r2SCAN+rVV10 run on hydroxylated α-Al2O3(0001), with 15.3 bridging OH per nm², reaction O-H* + Sn(tBu)(NMe2)3 → O-Sn(tBu)(NMe2)2* + HNMe2 (first ligand exchange), 1.37 nm² cell finished: vacuum-referenced highest occupied level of the unreacted slab = -5.57 eV, vacuum-aligned lowest empty level of the slab before the surface reaction = -0.60 eV, change in outward electric dipole moment per cell on forming the activated complex from the unreacted surface = 0.10 e Å
RPBE on rescaled r2SCAN geometries run on NbC [Fm-3m, cubic], Cl interstitial, most stable site, Cl taken from HCl with release of H2 (remark: not checked against measurements; the defect's cell may have distorted, which slightly raises its energy; the small cell strains the interstitial, raising its energy) finished: E_sol (no ZPE) = 7.89 eV, solution energy with zero-point vibrational energy (ZPVE) evaluated at the r2SCAN level = 7.90 eV
DFT (r2SCAN) run on polar orthorhombic HfO2 [Pca21, orthorhombic], complex of a La-for-Hf substitution and a Ta-for-Hf substitution, in its lowest form at each charge (remark: not checked against measurements) finished: algebraically smallest eigenvalue of Pij, the elastic dipole tensor, in the 0 charge state (positive if the crystal expands) = 12.2 eV, second-largest principal component of the elastic dipole tensor for charge state 0 (positive if the defect expands the lattice) = 13.9 eV, maximum eigenvalue of the elastic dipole tensor Pij for q = 0 (positive = expansive) = 21.0 eV
DFT (LDA) run on substoichiometric polar Pca2_1 ZrO2 with uncompensated oxygen vacancies occupying 3.12% of the O sublattice, (111) film at -2% biaxial strain, Zr32O62 cell, uniform polarization reversal with the polar and spacer layers swapping roles (remark: the same calculation in r2SCAN+rVV10 missed its lab check; real films switch at far lower fields) finished: intrinsic coercive field for forward switching, from the steepest slope of the energy path = 10.1 MV/cm, homogeneous-switching coercive field from the path's steepest slope, backward = 9.7 MV/cm
ωB97X-D3(BJ) run on gaseous PtCl2(PMe3)⁺, doublet, cation of: dichloro(trimethylphosphine)platinum finished: ZPVE = 3.242 eV
hybrid DFT (HSE06) run on 4H-SiC, vanadium-for-Si substitution, 4H polytype, charge 0, spin 1/2, on the quasi-cubic site of Si, about Cs symmetry, nucleus: V with 4 C at 1.95 to 1.99 Å, part of the defect and with the most spin (remark: not checked against measurements) finished: eQV_zz/h (⁵¹V) = -7.33 MHz, η_EFG = 0.24
HISS run on InGaZnO4 [P2/m, monoclinic], complex of an Al-for-Ga substitution and the F interstitial, with its cations ordered, net spin 2 μB at charge +1 and 1 μB at charge 0 (remark: the same atoms are lower as another defect; such values missed their lab check) finished: classical (Franck-Condon) emission energy for radiative electron capture at charge +1 = 1.68 eV, vertical optical transition energy for hole ionization at q = +1 = 2.37 eV
DFT (r2SCAN) run on amorphous gallium zinc oxide with an atomic Ga:Zn ratio of 1:5, O atom (bonded to 4 Zn; 3.99 Å from the defect) at an O vacancy (charge +2; the missing O was bonded to 4 Zn; nearest metals Zn at 2.3 Å, Zn at 2.4 Å, Zn at 2.6 Å, Zn at 3.3 Å and Zn at 3.4 Å) (remark: not checked against measurements; a learned potential made the glass; without the cell's charged background, about 0.2 eV higher per unit of positive charge; with the core hole its sign may differ) finished: O 1s binding energy shift without final-state effects, relative to the O average in the defect-free film = 0.15 eV, ΔEB(O 1s, initial state) with respect to the same site in the defect-free cell = 0.06 eV
DFT (r2SCAN) run on silicon-doped cubic SrTiO3 (space group Pm-3m), 6.25% Ti-site substitution, 1.0×10²¹ cm⁻³, periodic array of neutral dopants, at the undoped r2SCAN lattice (remark: not checked against measurements) finished: ⟨Δa/a⟩ expected on full cell relaxation = -0.402 %, solute lattice expansion coefficient (linear strain per solute number density) = -3.84 Å^3, calculated Eg(strained) − Eg(unstrained) for the dopant-induced lattice strain alone = 0.027 eV
r2SCAN-D4/SMD//B3LYP-D4 with no outer waters and a literature proton hydration energy run on the aqueous half-reaction [Cu(NH3)(H2O)5]³⁺ + e⁻ ⇌ [Cu(NH3)(H2O)4]²⁺ + H2O (remark: the same calculation in ωB97M-V/SMD missed its lab check; the method's mean absolute error on like measurements is 0.26 V) finished: standard electrode potential relative to the standard hydrogen electrode (SHE) = 2.47 V
DFT (r2SCAN) run on polar orthorhombic (Pca21) HfO2 with Y on 12.5% of the cation sites and Mo on 6.25% of the cation sites, stress-free, one quasi-random Hf26Y4Mo2O64 cell finished: direction-averaged clamped-strain static permittivity = 23.7, ε11^S (static, a = long axis) = 19.4, static relative permittivity εr along the b axis at constant strain = 26.5, static dielectric tensor component ε33 at fixed strain, with 3 along the polar axis c = 25.2
rev-vdW-DF2//r2SCAN+rVV10 run on AlN(10-10) with each surface Al terminated by one F and each surface N by one H, etch step *AlF + *N + HF(g) + H2O(g) → *AlF-F + *N-H + H2O(g), where F is shared with Al (HF splitting its H-F bond over AlF and N, with H2O as the proton's relay), 0.93 nm² cell (remark: not checked against measurements) finished: simultaneous adsorption energy of both reactant molecules (below zero when bound) = -1.11 eV, ΔE (separated reactants → separated products) = 1.53 eV, ΔEr for the most favorable site identified (isolated reactants → isolated products) = 0.17 eV, ΔE (separated reactants → adsorbed products) = 0.93 eV